crystal  space group  theory  average Bader charge of C [e]  average Bader charge of H [e]  average Bader charge of O [e]  average Bader charge of Cl [e]  average Bader charge of F [e]
C18H14ClF3O2  P21  r²SCAN+rVV10  0.21  0.06  -1.13  -0.24  -0.68